Computed values

Crystal & Space group & Case & Theory & Remark & Result \\
\hline
Br2 K1 & C2/m, #12 & biaxially strained by +1.5% in the (100) plane & DFT (PBEsol) & without LO-TO splitting & highest-frequency Γ mode without LO–TO splitting 211 cm^-1 \\
Li1 Na1 Se2 Zn1 & P3m1, #156 & - & DFT (PBEsol) & without LO-TO splitting & highest-frequency Γ mode without LO–TO splitting 388 cm^-1 \\
In1 O7 Si2 Y1 & C2, #5 & - & SevenNet-0+D3(BJ) (machine-learned potential) & - & Debye temperature derived from elastic moduli 506.0 K \\
Ba2 Mn1 Se6 Ti1 & P-3m1, #164 & - & DFT (PBEsol) & not the ground state & lowest zone-centre optic mode frequency (negative when imaginary) -44.16 cm^-1 \\
Ca2Cd3ZnO6 & C2 & - & vdW-DF2 & - & calculated direct band gap 1.060 eV \\
Ca1 Cu1 La1 & Cmcm, #63 & - & DFT (r2SCAN) & without LO-TO splitting & highest-frequency Γ mode without LO–TO splitting 158 cm^-1 \\
HfZnNiAl & F-43m & - & SevenNet-l3i5 (machine-learned potential) & - & bulk modulus K 122 GPa \\
Ti3MoC2As2 & P3m1 & - & DFT (PBEsol) & doubtful & bulk resistivity at room temperature 36 uOhm cm \\